Computed values

transition-state theory on ωB97M-V//PBE0-D3(BJ) run on gas-phase reaction Sr(Me-amd)2 + H2O → Sr(OH)(Me-amd) + HMe-amd, Me-amd: N,N'-dimethylacetamidinato (remark: not checked against measurements; the saddle lies below the separated products; the reactants first form a complex; the barrier from the reactants' complex may be much higher; at the collision or kT/h limit) finished: log10 of the rate per molecule in s⁻¹ under 100 Pa of the co-reactant (400 °C) = 6.9
transition-state theory on r²SCAN+rVV10 run on amorphous SiBCN with 8% H (modelled as Si28B24N54C8H10), reaction B-N + CH3OH → B-OCH3 + H-N of one molecule with one B-N bond, at one 1.43 Å bond picked as typical, with the attacked B bonded to 2 N and 1 C, and the leaving N to 2 B and 1 Si at angles of 107° and 120° to the bond (remark: not checked against measurements; the glass is a bond-switching model; other bonds change too; this glass's gap and easiest reactions may be those of defects; the highest of 2 saddles; the H passes by way of another atom; the attacked bond doesn't fully break; no tunnelling or back reaction) finished: log10 of the rate constant in s⁻¹ (once the molecule is beside the bond, 400 °C) = -2.5, log10 of the rate per bond in s⁻¹ (in equilibrium with the gas at 1 bar, 400 °C) = -3.6, log10 of the rate constant in s⁻¹ (once the molecule is beside the bond, 900 °C) = 3.0, log10 of the rate per bond in s⁻¹ (in equilibrium with the gas at 1 bar, 900 °C) = -0.7
r²SCAN ΔSCF on r²SCAN+rVV10 geometries run on adsorbate-free Al(111), O atom (in C6H5CoO; bonded to C) of the adsorbed product of the step CoCp(CO)2 → Co(C5H5)(CO)* + CO*, adsorbed at an areal density of 0.91/nm² (remark: not checked against measurements; the product may have lower forms) finished: core-level O 1s binding-energy shift (relative to O bonded to C in gaseous CoCp(CO)2, after adding the adsorbate-free surface's work function) = -2.54 eV, initial-state part of the O 1s shift (relative to O bonded to C in gaseous CoCp(CO)2, after adding the adsorbate-free surface's work function) = 0.19 eV, final-state (screening) part of the O 1s shift (relative to O bonded to C in gaseous CoCp(CO)2, after adding the adsorbate-free surface's work function) = -2.73 eV
hybrid DFT (HSE06) run on wurtzite ZnO (P63mc), Cu on Zn's site next to In on Zn's site, charge +1, spin 1/2, about C1 symmetry, nucleus: O with 1 Cu at 1.91 Å and 3 Zn at 1.95 to 2.01 Å, 1.91 Å from the atom with the most spin finished: isotropic ¹⁷O hyperfine coupling a = -17.6 MHz, axial ¹⁷O hyperfine coupling b (A∥ = a + 2b) = -10.8 MHz, net spin on the atom (in its Voronoi cell) = 0.058 electrons, net s spin on the atom (in its PAW sphere) = 0.002 electrons, net p spin on the atom (in its PAW sphere) = 0.049 electrons
HSE06-D3(BJ)//r²SCAN+rVV10 with a ωB97M-V cluster correction run on (111) surface of silicon with every outermost atom terminated by a single hydrogen atom, etch step (*Si)SiI3 + HI(g) → *SiH + SiI4(g) (HI breaking the last Si-Si back bond; once the site has reacted with 2 HI), lateral cell size: 1.15 nm² (remark: r2SCAN+rVV10 missed its lab check on barriers; a lower path may exist; may include the relief of strain in an etched pit; other bonds change too) finished: reverse barrier (from the adsorbed products) = 2.64 eV
DFT (r2SCAN) run on TiC (Fm-3m), interstitial F, most stable site, F takes a site of C and pushes that atom out, F next to 6 Ti and 1 C, host C displaced off the lattice sites finished: shortest F-Ti distance = 2.18 Å, shortest F-C distance = 2.46 Å, distance of F from the nearest ideal C site (a vacated one) = 0.24 Å
r²SCAN molecular dynamics run on non-crystalline Al2O3 with F, in reconstructed form, recoil ejection of F from the surface, 1.11 nm² slab at 0 K, F launched along the outward normal from 1.58 Å below the top atom, 2 bonds to substrate Al (remark: not checked against measurements; a learned potential made the glass) finished: threshold recoil energy = 9.12 eV, ratio of the threshold recoil energy to the frozen-atom removal energy = 1.19
LC-ωPBE-D3(BJ)/SMD//B3LYP-D4 with no outer waters run on aqueous conversion of [Pt(C2H4NO2)(OH)(H2O)] (square planar, singlet, ligand bound by 1 amine N and 1 carboxyl O) to [Pt(C2H4NO2)(OH)(H2O)2] (square planar, singlet, ligand bound by 1 amine N), balanced by liquid water; ligand, in any protonation state: glycinate (remark: not checked against measurements) finished: standard Gibbs energy change at 25 °C = 39.4 kJ/mol
DFT (r2SCAN) run on amorphous ternary oxide containing gallium and zinc in a mole ratio of 1 to 2, Zn atom (bonded to 4 O; 2.82 Å from the defect) at interstitial H (charge +1; as a hydroxyl; nearest metals Ga at 2.5 Å, Zn at 2.5 Å, Zn at 2.8 Å, Ga at 3.0 Å and Zn at 3.3 Å) (remark: such values missed their lab check; a learned potential made the glass; includes a lasting rearrangement of the glass) finished: quadrupole coupling C_Q of ⁶⁷Zn = -12.2 MHz, field-gradient asymmetry η = 0.80
DFT (r2SCAN) run on amorphous ternary oxide containing indium and zinc in a mole ratio of 5 to 1, In atom (neighbours O at 2.06, 2.12, 2.14, 2.16 and 2.17 Å; nearest metal In at 3.19 Å), defect-free, melt-quenched sample 3 (remark: not checked against measurements; a learned potential made the glass) finished: initial-state In 1s binding-energy shift (relative to its element's mean in the defect-free film) = -0.11 eV
r²SCAN on r²SCAN+rVV10 geometries run on free-standing HfO2 slab (parent phase: polar orthorhombic Pca21, orientation: (010), cation layers: 6), polar axis c, 2×1 cell, bare, doped with 2 Y for Hf and 1 O vacancy per 53 Å² cell, dopants in the outermost cation layer at the face with the higher vacuum level before doping (remark: the same calculation in r2SCAN+rVV10 missed its lab check; includes the doped film's leaving its phase with the dopants in the middle) finished: segregation energy from the film's middle (negative if favorable) = 0.310 eV per Y
r²SCAN on HSE06 geometries run on ferroelectric orthorhombic HfO2, titanium dopant on a hafnium site next to a zirconium dopant on a hafnium site, charge +1, spin 1/2, about C1 symmetry, nucleus: Zr with 7 O at 2.01 to 2.51 Å, part of the defect, 4.68 Å from the atom with the most spin (remark: hardly checked against measurements for such a metal; a lower, rearranged state exists; the electron may be partly the host's own; the isotropic part lacks core polarization; in a test radical the isotropic part was over 25% off the all-electron value) finished: axial ⁹¹Zr hyperfine coupling b (A∥ = a + 2b) = -1.41 MHz
harmonic transition-state theory on RPBE//rev-vdW-DF2 run on reaction RhCp(CO)2* → RhCp(CO)* + CO* on Rh(211) precovered with 11.2 H per nm², periodic surface cell of 1.78 square nanometres (remark: an adsorbate's ring lies on the surface, and has nearly left its metal; may be too fast, as any rise to the separated fragments isn't counted) finished: log10 of the forward rate constant in s⁻¹ (200 °C) = 11.4, log10 of the forward rate constant in s⁻¹ (300 °C) = 11.7, log10 of the forward rate constant in s⁻¹ (400 °C) = 11.9
rev-vdW-DF2 run on α-cristobalite SiO2(101) slab bearing 4.9 single silanols (≡Si-OH) per square nanometer of surface, band of the Si-O stretch of OH bonded to Si (mixed with the bend of OH bonded to Si; motion of the slab's own bonds; one mode per cell) at the reacting site before the step O-Hf(OMe)3* + H2S → O-Hf(OMe)2(SH)* + MeOH (earlier: Hf(OMe)4 monomer binds at O-H and loses OMe as MeOH), slab model with a cell area of 1.6 nm² (remark: such values missed their lab check in r2SCAN+rVV10) finished: harmonic wavenumber = 975 cm-1
r²SCAN on HSE06 geometries run on hexagonal La2O3, aluminum dopant on a lanthanum site next to a zirconium dopant on a lanthanum site, charge 0, spin 1/2, about Cs symmetry, nucleus: Al with 4 O at 1.78 to 1.84 Å, 1 Zr at 3.12 Å and 2 La at 3.23 Å, part of the defect, 3.12 Å from the atom with the most spin (remark: this charge is never the stable one) finished: quadrupole coupling eQVzz/h of ²⁷Al = 9.60 MHz, net spin on the atom (in its Voronoi cell) = 0.009 electrons
DFT (r2SCAN) run on InP (F-43m, #216), ordered alloy with silicon at a site fraction x = 1/8 on the phosphorus sublattice, charge-neutral In8P7Si cell with F-43m symmetry, sheared on the (111) plane in the [11-2] direction, remaining stresses relaxed to zero finished: volume change (at 1.4% shear strain) = 0.0 %, volume change (at 3.5% shear strain) = 0.0 %, volume change (at 7% shear strain) = -0.2 %, volume change (at 10.5% shear strain) = -0.4 %, volume change (at 14% shear strain) = -0.7 %, volume change (at 17.5% shear strain) = -1.0 %